First-principles data

When WS2 (P63/mmc) (biaxially strained by +1.2% in the (0001) plane) is calculated with optB88-vdW, the wavenumber of the lowest-lying optical phonon at the Brillouin zone centre (negative if imaginary) is 26.35 cm⁻¹. When AlCu (P4/mmm) (-2% biaxial strain in the (110) plane) is calculated with GGA-PBEsol, the wavenumber of the lowest-lying optical phonon at the Brillouin zone centre (negative if imaginary) is 240.6 cm⁻¹.